Computed values

compound; space group; case; method; result; experiment
monoclinic Rh₄SbAs₃; Pm, no. 6; Hᵢ; r²SCAN+rVV10; difference in total cell magnetic moment (with minus without one interstitial H atom) 0.00 Bohr magnetons; -
orthorhombic SrLaHfTaO₇; Imma, no. 74; -; DFT (r2SCAN); "crystal density 7.53 g/cm³; signed distance to the hull of all other phases (positive above) -12 meV atom⁻¹; cohesive energy (E_coh) 7.23 eV/atom"; -
monoclinic GaAlB₂O₆; C2/c, no. 15; -; DFT (r2SCAN); mean atomic volume 8.3 Å3/atom; -
monoclinic Hg₂CdZnS₄; P2, no. 3; (101̄)-oriented surface; DFT (r2SCAN); specific surface energy 0.42 J m⁻²; -
tetragonal germanium(IV) sulfide; I4̄2d, no. 122; P_S; the study of a defect (r²SCAN+rVV10, against HSE06's band edges); E_f(defect) at E_F = (E_V + E_C)/2 for the most favorable chemical potentials 1.21 eV; -
hexagonal RhSi (rhodium monosilicide); P6₃/mmc, no. 194; (101̄1)-oriented surface; DFT (r2SCAN); specific surface energy 1.15 J m⁻²; -
AgHgSI; P212121; -; r²SCAN+rVV10; B_0 27 GPa; -
hexagonal LaAg₃₅; P6̄m2, no. 187; (202̄1)-oriented surface; DFT (r2SCAN); specific surface energy 0.91 J m⁻²; -
hexagonal MoRu₃; P6̄m2, no. 187; -; DFT (r2SCAN); "crystal density 11.82 g/cm³; signed distance to the hull of all other phases (positive above) 108 meV atom⁻¹; cohesive energy (E_coh) 6.07 eV/atom; total density of states (TDOS) at E_F 0.97 per eV per atom"; -
Sr3LuScO6; Cmcm; -; DFT (r2SCAN); magnetic moment per atom 0.00 μB per atom; -
hexagonal KSc₄As₂Te₃; P6₃/mmc, no. 194; -; DFT (r2SCAN); "crystal density 4.85 g/cm³; signed distance to the hull of all other phases (positive above) 42 meV atom⁻¹; cohesive energy (E_coh) 4.45 eV/atom; total density of states (TDOS) at E_F 0.34 per eV per atom"; -
hexagonal TaNb₂N₃; P6̄m2, no. 187; -; DFT (PBEsol); computed energy gap 0.00 eV; -
La3YO6; Ibca; -; r²SCAN+U ΔSCF, scaled to measurement; estimated position of the lowest-energy 4f–5d absorption of trivalent cerium 2.30 eV; -
tetragonal TaC (tantalum monocarbide); I4/m, no. 87; NM calculation; DFT (r2SCAN); heat of formation -0.44 eV/atom; TaC (phase not stated): formation enthalpy -144.1 kJ/mol, or -0.7467 eV/atom (single crystal, 298.15 K, extrapolated to x = 1 from TaC_x data, oxygen bomb calorimetry)
K2ZnTe2; Ibam; -; DFT (r2SCAN); heat of formation -1.05 eV/atom; -
LuTa4Re3Os2; R-3m; (02-21) surface; DFT (r2SCAN); specific surface energy 3.32 J m⁻²; -